Simulation summary

Formula & Symmetry & System & Theory & Remark & Lowest thermodynamically stable charge state [e] \\
\hline
BN & F-43m & interstitial Ag & DD-RSH-CAM & a lower state may be missing; the guest may have taken a host atom's site; this method missed its lab check & -3 \\
zinc blende ZnS & F-43m & phosphorus atom occupying a zinc lattice site & HSE06 & a charge may not be stable & -2 \\
zinc blende boron phosphide & F-43m & iridium atom occupying a boron lattice site & r²SCAN with HSE06 band edges & a charge may not be stable & -1 \\
tetragonal ordered Ga0.5Al0.5Sb & P-4m2 & palladium atom occupying a gallium lattice site, alloy with ordered site occupancies & HSE06 & a charge may not be stable; a further charge may be stable & -2 \\
aluminum antimonide & - & boron interstitial defect & r²SCAN+rVV10 with HSE06 band edges & a charge may not be stable; a lower state may be missing & -2 \\
HfZrO4 & P-1 & Co on Hf's site, an ordered alloy & HSE06 & a further charge may be stable; this method missed its lab check & -2 \\
ZrSiO4 & I41/amd & interstitial Pt & DD-RSH-CAM & a further charge may be stable; a lower state may be missing; the carriers may be the host's own; a charge may not be stable; this method missed its lab check & -3 \\
cubic ordered Ga0.25Al0.75P & P-43m & cobalt atom occupying an aluminum lattice site, alloy with ordered site occupancies & HSE06 & this method missed its lab check & -1 \\
In3AlAs4 & P-43m & Nb on Al's site, an ordered alloy & r²SCAN+rVV10 with HSE06 band edges & - & 0.00 \\
alpha-germanium selenide & Pnma & palladium interstitial defect & HSE06 & a lower state may be missing; a further charge may be stable; this method missed its lab check & 0.00 \\
triclinic ordered GeSe0.25S0.75 & P-1 & molybdenum atom occupying a germanium lattice site, ordered alloy, Wyckoff position 2i, coordinated by 3 S at an average distance of 2.44 Å & DD-RSH-CAM & a charge may not be stable & -2 \\
tetragonal ordered In0.5Al0.5P & P-4m2 & tantalum atom occupying an aluminum lattice site & r²SCAN with HSE06 band edges & a charge may not be stable & -1 \\
zinc blende cadmium sulphide & F-43m & rhodium atom occupying a cadmium lattice site & DD-RSH-CAM & - & 0.00 \\
stibnite (antimony sulfide) & - & niobium atom occupying an antimony lattice site, substitutional on Wyckoff letter c (multiplicity 4), sulfur coordination number 5, mean neighbour distance 2.70 Å & r²SCAN+rVV10 with HSE06 band edges & a charge may not be stable; a further charge may be stable; the carriers may be the host's own & -4 \\
cubic lanthana & Ia-3 & silver interstitial defect & HSE06 & a further charge may be stable; a lower state may be missing; the carriers may be the host's own; a charge may not be stable; this method missed its lab check & -1 \\
rhombohedral yttrium oxyfluoride & R-3m & gold interstitial defect & r²SCAN with HSE06 band edges & a lower state may be missing; the guest may have taken a host atom's site; a further charge may be stable & -1 \\